| crystal | space group | system | functional | remark | result |
|---|---|---|---|---|---|
| Ti₅VCrBi | No. 160 | - | GGA-PBEsol | - | G-modulus 46 GPa; modulus of elasticity 123 GPa |
| FeGa2 | I4/mmm | - | r²SCAN | - | largest site-resolved magnetic moment 1.71 Bohr magnetons; magnetisation μ_0M 0.00 T; magnitude of the spin polarisation P at the Fermi energy 0.00 %; min(E_non-FM) − E_FM -128 meV per magnetic atom |
| CrGa₄Ge | No. 8 | - | r²SCAN | - | E_form -0.01 eV per atom |
| VPd₅ | No. 129 | - | r²SCAN | - | E_form -0.21 eV per atom |
| FeF₃ | No. 191 | - | r²SCAN | - | magnetization M 0.00 μB/atom |
| PbWS₄ | No. 88 | - | r2SCAN+rVV10 | the crystal is unstable | energy release (−ΔE) on reactive uptake of O₂ 5.14 eV per molecule |
| CoHf₂Se₆ | No. 164 | - | optB86b-vdW | - | V/N 22.5 Å^3/atom |
| TiO(CO₃) | No. 61 | - | r2SCAN+rVV10 | - | ρ_calc 3.35 g/cc; signed distance to the hull of all other phases (positive above) 31 meV/atom; atomization energy per atom 6.35 eV per atom |
| TiGeSi | No. 63 | - | r²SCAN | - | K_0 125 GPa |
| Zr2RuO6 | Pbcn | - | r²SCAN | - | V/N 11.8 Å^3/atom |
| RuV₂O₆ | No. 14 | - | r2SCAN+U | - | calculated energy band gap 0.17 eV |
| GaAsSe | Pnma | - | r²SCAN | - | magnetization M 0.00 μB/atom |
| Cu₃NbO₄ | No. 15 | - | r²SCAN | - | V/N 13.0 Å^3/atom |
| Rb₇TlGe₇SiTe₁₂ | No. 146 | - | HSE | - | calculated lowest direct bandgap 2.13 eV; calculated fundamental gap including spin–orbit effects 1.94 eV |
| Al₂MoSe₄ | No. 2 | spin polarization neglected | r2SCAN+rVV10 | - | ρ_calc 4.78 g/cc; atomization energy per atom 4.29 eV per atom |
| Mn₂FeCo₂ | No. 166 | - | r²SCAN | - | largest site-resolved magnetic moment 3.36 Bohr magnetons; magnetisation μ_0M 0.00 T; magnitude of the spin polarisation P at the Fermi energy 0.00 %; min(E_non-FM) − E_FM -7 meV per magnetic atom |
| BaPbSn | P63mc | - | r2SCAN+rVV10 | - | E_form -0.65 eV per atom |
| BiPt₂O₄ | No. 88 | - | the RPA on the bulk modulus (on r2SCAN's orbitals) | - | bulk modulus K calculated within the RPA 168 GPa |
| MnCr₂VTe₆ | No. 162 | - | r²SCAN | - | largest site-resolved magnetic moment 4.04 Bohr magnetons; magnetisation μ_0M 0.56 T; magnitude of the spin polarisation P at the Fermi energy 85 %; min(E_non-FM) − E_FM 37 meV per magnetic atom |
| TiFeAl₂ | No. 139 | - | HSE | - | calculated energy band gap 0.00 eV |
| ZnMnVN₃ | No. 20 | - | r²SCAN | - | V/N 11.5 Å^3/atom |
| Nd₂PdPb | No. 62 | - | r²SCAN | - | V/N 28.4 Å^3/atom |
| UNb₃ | No. 10 | - | r²SCAN | the magnetic order is undecided | largest site-resolved magnetic moment 0.37 Bohr magnetons; magnetisation μ_0M 0.03 T; magnitude of the spin polarisation P at the Fermi energy 5 %; min(E_non-FM) − E_FM 0.0 meV per magnetic atom |
| HoMnFeCP | No. 12 | - | r²SCAN | 4f moments left out | magnetization M 0.00 μB/atom |